Simulation summary

Within B2GP-PLYP-D3(BJ)//ωB97X-D3(BJ), the gas-phase ion-pair formation e⁻ + AuCl(PMe3) → AuCl⁻ + PMe3⁺ + e⁻ (remark: not checked against measurements) is found to have a thermodynamic threshold (T = 0 K) of 8.85 eV.
Mo_6 cluster adsorbed on Pt(111) (lowest-energy isomer identified, without surface reaction) was studied in r2SCAN+rVV10 (remark: this method missed its lab check; rests on an intact structure that is metastable against reacting with the surface; the program warned about an electronic state), where its E_b = [n E_adatom/slab − E_cluster/slab − (n − 1) E_slab]/n equals 0.51 eV, its E_detach (one atom to an isolated adatom) equals 0.75 eV, its E_f/atom, referenced to the bulk metal equals 0.97 eV, its binding energy per atom relative to free atoms (positive = bound) equals 5.01 eV, its dissociation energy into adsorbed 4-atom and 2-atom clusters equals 0.81 eV and its dissociation energy into adsorbed 3-atom and 3-atom clusters equals 0.42 eV.
Within ωB97M-V//PBE0-D3(BJ), the gas-phase reaction MoO(NH2)4 → MoO(NH2)3 + NH2 (remark: not checked against measurements) is found to have a BDE at 298 K of 197.4 kJ mol⁻¹, a ΔG_rxn at 298 K and 1 bar of 142 kJ mol⁻¹, a ΔG_rxn at 500 K and 1 bar of 104 kJ mol⁻¹ and a ΔG_rxn at 700 K and 1 bar of 67 kJ mol⁻¹.
The reaction O-H* + MoO2Cl2 → O-MoOCl2(OH)* on amorphous Ta2O5 with 4.7 OH per nm² (1.27 nm² cell) was studied in r2SCAN+rVV10 (remark: this method missed its lab check on barriers; a lower path may exist; a proton moves first, over the path's highest saddle; one patch of a glass that a learned potential made; the slab has a lower form), where its transition-state energy of a proton's move on adsorption (relative to the separated reactants) equals -1.11 eV.
The reaction O-Hf(NEt2)3* → O-HfH(NEt2)2* + EtN=CHMe (β-hydride elimination; following O-H* + Hf(NEt2)4 → O-Hf(NEt2)3* + HNEt2; the grafted Hf is bonded to one O and one OH of the surface) on hydroxylated α-cristobalite SiO₂(101) with 4.9 single silanols per nm² (periodic surface cell, 1.63 nm²) was studied in r2SCAN+rVV10, where its zero-point correction to the activation barrier equals -0.15 eV.
the bond-breaking step that turns adsorbed CH₂CCHCCH into adsorbed CHCCHCCH plus hydrogen adatom on Al/Ir-terminated IrAl(110) was studied in optB88-vdW//rev-vdW-DF2 (remark: the same calculation in rev-vdW-DF2 missed its lab check), where its activation energy from the adsorbed reactant equals 0.67 eV and its transition-state level on the energy profile, with the gas-phase reactant as zero equals -2.72 eV.
The reaction WCl4* → WCl3* + Cl* (further dissociation; following WCl5 → WCl4* + Cl*; the grafted W is bonded to four W of the surface) on adsorbate-free W(110) (periodic surface cell, 1.13 nm²) was studied in r2SCAN+rVV10, where its Bader charge on the reacting W atom in the transition state equals 0.81 e and its Bader charge on the reacting Cl atom in the transition state equals -0.62 e.
the step in which adsorbed CH₃CH and adsorbed O react to give adsorbed CH₃C and adsorbed OH on Co(0001) was studied in rev-vdW-DF2 (remark: not checked against measurements), where its reaction energy at infinite separation of the adsorbed species equals -0.28 eV.
atomic F adsorbed on H-covered Ru(0001) (1 ML H in fcc sites) (coverage 0.99 per nm², reacted: HF (with H from the surface, unbound)) was studied in r2SCAN+rVV10 (remark: not checked against measurements; other products may be lower), where its reactive adsorption energy from the gas (negative if exothermic) equals -3.34 eV.
An O atom (bonded to 1 In, 1 Ga and 1 Zn at 1.87 to 2.06 Å) in a-InGaZnO₄ (low density, 5.24 g/cc) (undefected host, quenched structure no. 5) was studied in r2SCAN meta-GGA (remark: such values missed their lab check; a learned potential made the glass), where its C_Q(¹⁷O) equals 5.05 MHz and its η (EFG) equals 0.32.
Within r2SCAN meta-GGA, interstitial H in β-Si3N4 (P63/m) (charge +1) (remark: such values missed their lab check) is found to have an initial-state N 1s core-level binding energy shift relative to the pristine crystal for an atom 1.1 Å from the defect center of 2.24 eV, an initial-state N 1s core-level binding energy shift relative to the pristine crystal for an atom 1.6 Å from the defect center of 1.08 eV, an initial-state N 1s BE shift vs. the perfect crystal (avg. of 3 atoms, 2.5 Å from defect center) of 0.67 eV, an initial-state N 1s BE shift vs. the perfect crystal (avg. of 3 atoms, 3.0 Å from defect center) of 0.61 eV and an initial-state N 1s core-level binding energy shift relative to the pristine crystal for an atom 3.3 Å from the defect center of 0.49 eV.
A substitutional titanium impurity (TiC) in cubic C (carbon) (Fd-3m) (charge -1, spin 1/2, about D2d symmetry, nucleus: C with 4 C at 1.49 to 1.56 Å, 2.57 Å from the atom with the most spin, mean of 8 alike) was studied in PBEsol on HSE06 geometries, where its carbon-13 contact hyperfine coupling equals 46.5 MHz, its ¹³C anisotropic hyperfine parameter b (A∥ = a + 2b) equals 1.15 MHz and its N↑ − N↓ in the atom's Voronoi cell equals 0.014 electrons.
HF attack on a NbO(OH)₂-ONbO(OH)₂ cluster representing Nb₂O₅ with Nb–O bond rupture in aqueous medium (1 M etchant, 3 extra explicit solvent waters, competing path to the lowest found, bond from metal to incoming group forms first) was studied in LC-ωPBE-D3(BJ)/SMD//B3LYP-D4 (remark: this method missed its lab check; rough, as a constrained structure stands in for a saddle; the metal has fewer neighbors than in many solids, so may react far more easily than its film; the metal may hold too few waters; ωB97M-V's barriers on metals are below measured ones; forms with a further bridge, which can be much lower, were left out), where its ΔG‡ at 25 °C (maximum rise in G from the reactants or any prior minimum) equals 76.8 kJ mol⁻¹.
Within r2SCAN meta-GGA, an O atom (bonded to 2 In and 2 Zn; 3.39 Å from the defect) at an O vacancy holding one H (charge +1; as H on metal; the missing O was bonded to 2 In and 2 Zn; nearest metals Zn at 2.0 Å, Zn at 2.1 Å, In at 2.1 Å, In at 2.4 Å and Zn at 3.4 Å) in a-InZnO (In:Zn = 1:2) (remark: not checked against measurements; a learned potential made the glass; without the cell's charged background, about 0.2 eV higher per unit of positive charge; with the core hole its sign may differ) is found to have an initial-state O 1s core-level shift (CLS) from the mean O binding energy in the defect-free film of 0.21 eV and an initial-state O 1s core-level binding energy shift relative to the same atom in the defect-free structure of 0.09 eV.
An O atom (neighbours Ga at 1.82 Å (which has 3 O), Zn at 1.96 Å (5 O), Zn at 2.04 Å (4 O); 3.03 Å from the defect) at an O vacancy (charge +1; the missing O was bonded to 1 Ga and 2 Zn; nearest metals Zn at 1.4 Å, Ga at 1.8 Å, Zn at 3.0 Å, Zn at 3.3 Å and Ga at 3.4 Å) in a-GaZnO (Ga:Zn = 1:2) was studied in LAK on r2SCAN geometries (remark: a learned potential made the glass; this form is never the stable one in HSE06), where its s-like net spin within the atom's PAW radius equals 0.004 electrons and its atomic p spin population (PAW sphere) equals 0.058 electrons.
Mo_5 cluster adsorbed on Ti(0001) (lowest-energy isomer identified, without surface reaction) was studied in GGA-PBEsol (remark: the same calculation in r2SCAN+rVV10 missed its lab check; rests on an intact structure that is metastable against reacting with the surface; the program warned about an electronic state; the slab's magnetism may be an artefact), where its dissociation energy into adsorbed 3-atom and 2-atom clusters equals 1.12 eV.
Within r2SCAN-D4/SMD//B3LYP-D4, Si–Si bond cleavage in the SiGe cluster model SiH₂(OH)-Si(GeH₃)₃ by OH⁻ in aqueous solution (extra explicit waters: 3, etchant: 1 M, mechanism: associative) (remark: this method missed its lab check; the change with temperature is unreliable) is found to have a log10 of the per-bond transition state theory rate in s⁻¹ at 80 °C in 1 M etchant of 4.9.
Within B3LYP-D4/C-PCM, the third transition state in the aqueous cleavage of the B-N bond of B(OH)2-NHSiH3 (a cluster model of SiBN) by F⁻ (3 further explicit waters, etchant at 1 mol/L, associative path; at this point: H transfer) is found to have a B–N(leaving group) distance of 1.676 Å and a magnitude of the imaginary wavenumber of 868 cm-1.
Within harmonic transition-state theory on rev-vdW-DF2, the reaction Ru(CH3C(CH2)CH3)F4* → RuF4* + CH3C(CH2)CH3* on Al-terminated RuAl(100) (remark: this method missed its lab check on barriers; only an estimate, as no saddle converged) is found to have a log10 k_fwd (s⁻¹) at 200 °C of 4.6, a log10 k_fwd (s⁻¹) at 300 °C of 6.3, a log10 k_fwd (s⁻¹) at 400 °C of 7.5 and a log10 of the site-normalized backward rate constant in s⁻¹ at unit coverages, 300 °C of 9.3.
Within GGA-PBEsol, Pca2₁ ZrO₂ with 6.25% In on cation sites, compensated by vacancies on 1.56% of O sites (fully relaxed (zero stress), one Zr₃₀In₂O₆₃ SQS realization, single ferroelectric domain, Voigt axes 1 ∥ long lattice vector and 3 ∥ P counted from fluorite) (remark: not checked against measurements) is found to have a piezoelectric stress constant e33 of -1.29 C m⁻², a piezoelectric stress constant e31 of -1.36 C m⁻², a piezoelectric stress constant e32 of -1.51 C m⁻², a piezoelectric stress constant e15 of -0.15 C m⁻² and a piezoelectric stress constant e24 of 0.74 C m⁻².
Sb on Ge's site at the coherent twin boundary on (111) in cubic Ge (germanium) (Fd-3m) (defect charge 0, associated charge carrier included, high-doping limit) was studied in r2SCAN (VASP), where its defect relaxation volume away from the fault, in the bulk-like region equals 18.3 Å3.
An O atom (bonded to 1 In, 1 Ga and 2 Zn at 1.94 to 2.29 Å) in amorphous oxide with a metal composition of In:Ga:Zn = 2:2:1 (undefected host, quenched structure no. 4) was studied in r2SCAN meta-GGA (remark: such values missed their lab check; a learned potential made the glass), where its C_Q(¹⁷O) equals 2.88 MHz and its η (EFG) equals 0.36.
Within HSE06 ΔSCF on r2SCAN+rVV10 geometries, a C atom (in C9H24HfN3; bonded to 3 H and N; C-N 1.46 Å; one of 2 alike) of the adsorbed product of the step O-H* + Hf(NEtMe)4 → O-Hf(NEtMe)3* + HNEtMe on hydroxyl-terminated bixbyite In₂O₃(111) with 3.4 bridging OH groups per square nanometer (adsorption density 0.56 nm⁻²) (remark: its lab check passed, but had no case like this; the product may have lower forms) is found to have a BE(C 1s) relative to E_vac of the surface prior to adsorption (single-line experimental calibration) of 289.74 eV.
the step in which adsorbed H₂O and adsorbed I react to give adsorbed HI and adsorbed OH on Mo(321) was studied in rev-vdW-DF2, where its O-H separation at the saddle point for the dissociating bond equals 1.64 Å, its H–I distance in the transition state, forming bond equals 1.75 Å, its ν‡ (magnitude of the imaginary frequency, fixed slab) equals 386 cm-1, its net Bader charge of the adsorbate at the transition state equals -0.60 e and its ZPE correction to E_a,fwd equals -0.14 eV.
O-deficient orthorhombic Pca2_1 ZrO₂ with uncompensated vacancies on 3.12% of the O sites ((111) epilayer, biaxial strain ε_∥ = 0%, cell contents Zr₃₂O₆₂) was studied in GGA-PBEsol (remark: not checked against measurements), where its cell length a equals 5.252 Å, its b lattice parameter equals 5.050 Å and its cell parameter c equals 5.050 Å.
the ligand-exchange pathway from GaF₃ + BCl₃ to GaClF₂ + BCl₂F in the gas phase was studied in PW6B95-D3(BJ)//ωB97X-D3(BJ) (remark: not checked against measurements), where its 298 K reaction enthalpy equals -96.0 kJ mol⁻¹.
the aqueous cleavage of the Ti-O bond of Ti(OH)3-OTi(OH)3 (a cluster model of TiO2) by HF (3 further explicit waters, etchant at 1 mol/L, a path on which the metal first binds the new group) was studied in PBE0-D3(BJ)/SMD//B3LYP-D4 (remark: this method missed its lab check; the change with temperature is unreliable; the metal has fewer neighbors than in many solids, so may react far more easily than its film; the metal may hold too few waters; ωB97M-V's barriers on metals are below measured ones; forms with a further bridge, which can be much lower, were left out), where its log10 of the per-bond transition state theory rate in s⁻¹ at 80 °C in 1 M etchant equals 6.3.
Within r2SCAN meta-GGA, interstitial N at the coincidence interface of B20 CoSi(001) with N-terminated TiN(111) (1 solute per 1.15 nm², 6:15 surface unit cell match, twist angle 0°, TiN strain 1.5% and -2.4%) (remark: not checked against measurements; an idealized interface, with no sites tried inside the TiN; may not be fully relaxed; the host has moments that may be an artifact; the interface was relaxed in a higher electronic state) is found to have a most negative segregation energy from an interstitial site in bulk CoSi (negative if segregation is favoured) of -3.18 eV.
surface decomposition of Al(CH₃)BrCl* to Al(CH₃)Br* + Cl* on the Al termination of Al₃Ti(110) was studied in r2SCAN+rVV10//rev-vdW-DF2 (remark: the same calculation in rev-vdW-DF2 missed its lab check), where its activation energy from the adsorbed reactant equals 0.25 eV and its transition-state level on the energy profile, with the gas-phase reactant as zero equals -1.67 eV.
the reaction Mo((CH3)3CNH)((CH3)3CN)(NH2)* → Mo((CH3)3CN)(NH2)* + (CH3)3CNH* on Mo/N-terminated β-Mo2N(001) was studied in harmonic transition-state theory on rev-vdW-DF2 (remark: this method missed its lab check on barriers; the program warned about an electronic state), where its log10 k_fwd (s⁻¹) at 200 °C equals 7.1, its log10 k_fwd (s⁻¹) at 300 °C equals 8.2, its log10 k_fwd (s⁻¹) at 400 °C equals 9.0 and its log10 of the site-normalized backward rate constant in s⁻¹ at unit coverages, 300 °C equals 6.6.
the VH₃ + H⁺ + 2e⁻ channel in the electron ionization of gas-phase VH₄ was studied in B2GP-PLYP-D3(BJ)//ωB97X-D3(BJ) (remark: not checked against measurements), where its thermodynamic threshold (T = 0 K) equals 15.20 eV.
Within LAK ΔSCF on r2SCAN geometries, an O atom (neighbours Ga at 1.91 Å (which has 4 O), In at 2.14 Å (5 O), In at 2.14 Å (5 O); 2.58 Å from the defect) at an O vacancy (charge +2; the missing O was bonded to 3 In; nearest metals In at 2.1 Å, In at 2.2 Å, In at 2.6 Å, In at 2.7 Å and Zn at 3.6 Å) in amorphous oxide with a metal composition of In:Ga:Zn = 3:1:2 (remark: not checked against measurements; a learned potential made the glass; without the cell's charged background, about 0.2 eV higher per unit of positive charge) is found to have an E_B(O 1s) − ⟨E_B(O 1s, defect-free film)⟩ of 0.74 eV.